Within r2SCAN, a CuInP2S6-type monolayer of CuInP2Se6 (in a form that is antipolar, with alternate rows of cells reversed, on the polar form's lattice) (remark: not checked against measurements) is found to have an energy relative to the polar form of -29.7 meV per 10-atom cell.